interstitial oxygen impurity just beneath the (101̄1) face of ruthenium, oxygen overlayer of 10.6 atoms/nm² (7 per cell), most loosely bound atom at its most stable interstitial site within a depth of 2.15 Å, others left adsorbed; rev-vdW-DF2 (remark: a host atom moved far off its site); O height above the topmost atoms of the clean surface -0.63 angstrom; O–Ru NN distance 1.98 angstrom; d(O–O) to the nearest other atom of the adlayer 2.53 angstrom; O Bader charge -0.90 e
atomic O on the Si-terminated C49-TiSi2(021) surface, axes a < c < b, 1.2 O atoms/nm², most stable site; rev-vdW-DF2 (remark: the real surface would probably be partly covered by its own adatoms); O height above the topmost atoms of the clean surface 0.35 angstrom; O–Si NN distance 1.71 angstrom; O–Ti NN distance 2.11 angstrom; O Bader charge -1.40 e